r²SCAN+rVV10 gives a slab model of the orthorhombic Pca21 Hf0.5Zr0.5O2 (001) surface (free-standing, 6 cation layers) (slab with 2 NH3 taken up per side in a 26 Å² cell, c as the polar axis, Hf planes alternating with Zr planes, positive/negative faces defined as cut) (remark: not checked against measurements) an energy of the parent bulk crystal relative to the bulk monoclinic (P21/c) phase of 39.3 meV per cation.

ωB97X-D3(BJ) gives gaseous La(OH)2 (name: dihydroxolanthanum) a r(La-O) (center to ligand) of 2.148 angstrom and a bond angle ∠(O–La–O) of 115 °.

DFT-HSE06 predicts that a substitutional Cu atom (CuSi) in diamond cubic Si (charge 0, spin 1/2, about Cs symmetry, nucleus: Si with 4 Si at 2.36 to 2.37 Å, 4.46 Å from the atom with the most spin, mean of 2 alike) (remark: not the lowest state that a search found; not HSE06's ground state; may be spin-contaminated; sensitive to the k-mesh; rough, as it's sensitive to the k-mesh; the isotropic part lacks core polarization) has an isotropic hyperfine interaction with the ²⁹Si nucleus of -12.2 MHz and an axial component b of the ²⁹Si hyperfine tensor (A∥ = a + 2b) of -3.79 MHz.

PBE0-D3(BJ) gives the gas-phase reaction BiH2(OSiMe3) → BiH + SiMe3(OH) (remark: not checked against measurements; the products need a change of spin) a one-step enthalpic barrier at 298 K of 151.4 kJ/mol and an activation entropy ΔS‡ at T = 298 K and p = 1 bar for a single step of -2 J/(mol K).